First-principles data

## amorphous SiO₂ surface with 4.1 OH groups per nm², band of the Hf-O stretch of OH bonded to Hf (the lower in wavenumber of 2 such; one mode per cell) at the reacting site before the step O-H* + O-Hf(OH)3* → (O)2Hf(OH)2* + H2O (earlier: HfCl4 binds at O-H and loses Cl as HCl, then H2O replaces the grafted group's Cl with OH, releasing HCl (three times)), slab model with a cell area of 1.5 nm²
PBEsol results
remark: one small patch, and a learned potential made the glass
mean length of the stretching bonds: 2.007 Å